{"formula": "B₃NO₃", "sg": "R32", "xc": "r2SCAN meta-GGA", "orientationally averaged coefficient of linear thermal expansion αL at 300 K from fully quasiharmonic r²SCAN calculations [×10⁻⁶ K⁻¹]": 9.8, "r²SCAN fraction of the positive part of CTE(300 K) compensated by modes with γi < 0 [%]": 8}
{"formula": "delafossite CuO₂Sc", "sg": "R3̄m", "xc": "r2SCAN meta-GGA", "orientationally averaged coefficient of linear thermal expansion αL at 300 K from fully quasiharmonic r²SCAN calculations [×10⁻⁶ K⁻¹]": 3.7, "r²SCAN fraction of the positive part of CTE(300 K) compensated by modes with γi < 0 [%]": 37, "phonon thermal conductivity divided by linear expansion coefficient at 300 K from r2SCAN [MW/m]": 6.14}
{"formula": "C40 Si₂Ta", "sg": "P6₂22", "xc": "r2SCAN meta-GGA", "orientationally averaged coefficient of linear thermal expansion αL at 300 K from fully quasiharmonic r²SCAN calculations [×10⁻⁶ K⁻¹]": 7.2, "r²SCAN fraction of the positive part of CTE(300 K) compensated by modes with γi < 0 [%]": 0.00, "experiment": "linear thermal expansion coefficient = 9 10⁻⁶/K (hexagonal, 273 to 1273 K)"}
{"formula": "Al₁₆As₁₅Si", "sg": "I4̄3m", "xc": "r2SCAN meta-GGA", "orientationally averaged coefficient of linear thermal expansion αL at 300 K from fully quasiharmonic r²SCAN calculations [×10⁻⁶ K⁻¹]": 4.6, "r²SCAN fraction of the positive part of CTE(300 K) compensated by modes with γi < 0 [%]": 23}
{"formula": "CuGe₆Ni₃", "sg": "I4/mmm", "xc": "r2SCAN meta-GGA", "orientationally averaged coefficient of linear thermal expansion αL at 300 K from fully quasiharmonic r²SCAN calculations [×10⁻⁶ K⁻¹]": 19.7, "r²SCAN fraction of the positive part of CTE(300 K) compensated by modes with γi < 0 [%]": 0.00, "absolute difference between the r2SCAN mean linear thermal expansion coefficient at 300 K and 21 × 10⁻⁶/K [×10⁻⁶ K⁻¹]": 3.6}
{"formula": "GaO₃Sr", "sg": "Pm3̄m", "xc": "r2SCAN meta-GGA", "orientationally averaged coefficient of linear thermal expansion αL at 300 K from fully quasiharmonic r²SCAN calculations [×10⁻⁶ K⁻¹]": 13.3, "r²SCAN fraction of the positive part of CTE(300 K) compensated by modes with γi < 0 [%]": 0.00, "Young's modulus × (r2SCAN average linear CTE at 300 K)² [J/(m³ K²)]": 14.0}
{"formula": "alpha-B₃O₆Tb", "xc": "r2SCAN meta-GGA", "orientationally averaged coefficient of linear thermal expansion αL at 300 K from fully quasiharmonic r²SCAN calculations [×10⁻⁶ K⁻¹]": 8.9, "r²SCAN fraction of the positive part of CTE(300 K) compensated by modes with γi < 0 [%]": 0.00, "r²SCAN coefficient of thermal expansion along the direction of lowest expansion at 300 K [×10⁻⁶ K⁻¹]": -2.6, "maximum directional CTE α_max (r2SCAN, 300 K) [×10⁻⁶ K⁻¹]": 18.0, "coefficient of linear thermal expansion α along the lowest-expansion axis (300 K, r²SCAN) [×10⁻⁶ K⁻¹]": -2.6}
{"formula": "Ge₄Mg₃Ni₈Ti", "sg": "Pm3̄m", "xc": "r2SCAN meta-GGA", "orientationally averaged coefficient of linear thermal expansion αL at 300 K from fully quasiharmonic r²SCAN calculations [×10⁻⁶ K⁻¹]": 21.3, "r²SCAN fraction of the positive part of CTE(300 K) compensated by modes with γi < 0 [%]": 0.00}
{"formula": "FeSi-type RuSi", "sg": "P213", "xc": "r2SCAN meta-GGA", "orientationally averaged coefficient of linear thermal expansion αL at 300 K from fully quasiharmonic r²SCAN calculations [×10⁻⁶ K⁻¹]": 5.7, "r²SCAN fraction of the positive part of CTE(300 K) compensated by modes with γi < 0 [%]": 0.00}
{"formula": "Al₆Ca₄O₁₃", "sg": "I4̄3m", "xc": "r2SCAN meta-GGA", "orientationally averaged coefficient of linear thermal expansion αL at 300 K from fully quasiharmonic r²SCAN calculations [×10⁻⁶ K⁻¹]": 1.6, "r²SCAN fraction of the positive part of CTE(300 K) compensated by modes with γi < 0 [%]": 63}
{"formula": "AsGaO₄", "sg": "P2₁/c", "xc": "r2SCAN meta-GGA", "orientationally averaged coefficient of linear thermal expansion αL at 300 K from fully quasiharmonic r²SCAN calculations [×10⁻⁶ K⁻¹]": 7.1, "r²SCAN fraction of the positive part of CTE(300 K) compensated by modes with γi < 0 [%]": 0.00, "phonon thermal conductivity divided by linear expansion coefficient at 300 K from r2SCAN [MW/m]": 3.36}
{"formula": "B₄FeMnNi₂", "sg": "Pmm2", "xc": "r2SCAN meta-GGA", "orientationally averaged coefficient of linear thermal expansion αL at 300 K from fully quasiharmonic r²SCAN calculations [×10⁻⁶ K⁻¹]": 8.4, "r²SCAN fraction of the positive part of CTE(300 K) compensated by modes with γi < 0 [%]": 0.00}
{"formula": "Os₁₅PdSi₁₆", "sg": "R3", "xc": "r2SCAN meta-GGA", "orientationally averaged coefficient of linear thermal expansion αL at 300 K from fully quasiharmonic r²SCAN calculations [×10⁻⁶ K⁻¹]": 4.5, "r²SCAN fraction of the positive part of CTE(300 K) compensated by modes with γi < 0 [%]": 0.00}
{"formula": "As₄Ca₄FKNa₄O₁₆", "sg": "I4̄", "xc": "r2SCAN meta-GGA", "orientationally averaged coefficient of linear thermal expansion αL at 300 K from fully quasiharmonic r²SCAN calculations [×10⁻⁶ K⁻¹]": 19.0, "r²SCAN fraction of the positive part of CTE(300 K) compensated by modes with γi < 0 [%]": 0.00, "absolute difference between the r2SCAN mean linear thermal expansion coefficient at 300 K and 17 × 10⁻⁶/K [×10⁻⁶ K⁻¹]": 0.2}
{"formula": "MgTe", "sg": "F-43m", "xc": "r²SCAN+rVV10", "orientationally averaged coefficient of linear thermal expansion αL at 300 K from fully quasiharmonic r²SCAN calculations [×10⁻⁶ K⁻¹]": 5.4, "r²SCAN fraction of the positive part of CTE(300 K) compensated by modes with γi < 0 [%]": 43}
{"formula": "Cd₂Cu₁₃Sn₃", "sg": "I4̄m2", "xc": "r2SCAN meta-GGA", "orientationally averaged coefficient of linear thermal expansion αL at 300 K from fully quasiharmonic r²SCAN calculations [×10⁻⁶ K⁻¹]": 23.7, "r²SCAN fraction of the positive part of CTE(300 K) compensated by modes with γi < 0 [%]": 0.00}
{"formula": "LaScSe₃", "sg": "Pnma", "xc": "r2SCAN meta-GGA", "orientationally averaged coefficient of linear thermal expansion αL at 300 K from fully quasiharmonic r²SCAN calculations [×10⁻⁶ K⁻¹]": 12.1, "r²SCAN fraction of the positive part of CTE(300 K) compensated by modes with γi < 0 [%]": 1}
{"formula": "CoO₂", "sg": "Pnnm", "xc": "r2SCAN meta-GGA", "orientationally averaged coefficient of linear thermal expansion αL at 300 K from fully quasiharmonic r²SCAN calculations [×10⁻⁶ K⁻¹]": 7.1, "r²SCAN fraction of the positive part of CTE(300 K) compensated by modes with γi < 0 [%]": 0.00, "average linear TEC mismatch vs. 11 × 10⁻⁶/K between 300 and 1000 K (r2SCAN) [×10⁻⁶ K⁻¹]": 1.8}
{"formula": "Li₄P₂Zn", "sg": "I2₁2₁2₁", "xc": "r²SCAN+rVV10", "orientationally averaged coefficient of linear thermal expansion αL at 300 K from fully quasiharmonic r²SCAN calculations [×10⁻⁶ K⁻¹]": 26.7, "r²SCAN fraction of the positive part of CTE(300 K) compensated by modes with γi < 0 [%]": 0.00, "tensile modulus × squared mean CLTE (300 K, r2SCAN with dispersion correction) [J/(m³ K²)]": 61.6}
{"formula": "AlB2", "sg": "P6/mmm", "xc": "r2SCAN meta-GGA", "orientationally averaged coefficient of linear thermal expansion αL at 300 K from fully quasiharmonic r²SCAN calculations [×10⁻⁶ K⁻¹]": 10.9, "r²SCAN coefficient of thermal expansion along the direction of lowest expansion at 300 K [×10⁻⁶ K⁻¹]": 6.2, "maximum directional CTE α_max (r2SCAN, 300 K) [×10⁻⁶ K⁻¹]": 18.6}
{"formula": "Na3As-type Li₃P", "xc": "r²SCAN+rVV10", "orientationally averaged coefficient of linear thermal expansion αL at 300 K from fully quasiharmonic r²SCAN calculations [×10⁻⁶ K⁻¹]": 24.6, "r²SCAN fraction of the positive part of CTE(300 K) compensated by modes with γi < 0 [%]": 0.00, "tensile modulus × squared mean CLTE (300 K, r2SCAN with dispersion correction) [J/(m³ K²)]": 44.1}
{"formula": "Al₂O₁₁Ta₆", "sg": "P3̄m1", "xc": "r2SCAN meta-GGA", "orientationally averaged coefficient of linear thermal expansion αL at 300 K from fully quasiharmonic r²SCAN calculations [×10⁻⁶ K⁻¹]": 4.0, "r²SCAN fraction of the positive part of CTE(300 K) compensated by modes with γi < 0 [%]": 2}
{"formula": "HgPd", "sg": "P6₃/mmc", "xc": "r2SCAN meta-GGA", "orientationally averaged coefficient of linear thermal expansion αL at 300 K from fully quasiharmonic r²SCAN calculations [×10⁻⁶ K⁻¹]": 26.4, "r²SCAN fraction of the positive part of CTE(300 K) compensated by modes with γi < 0 [%]": 0.00, "r²SCAN coefficient of thermal expansion along the direction of lowest expansion at 300 K [×10⁻⁶ K⁻¹]": 4.2, "maximum directional CTE α_max (r2SCAN, 300 K) [×10⁻⁶ K⁻¹]": 28.9}
{"formula": "Ni5O4S", "sg": "P63/mmc", "xc": "r2SCAN meta-GGA", "orientationally averaged coefficient of linear thermal expansion αL at 300 K from fully quasiharmonic r²SCAN calculations [×10⁻⁶ K⁻¹]": 12.1, "r²SCAN fraction of the positive part of CTE(300 K) compensated by modes with γi < 0 [%]": 0.00}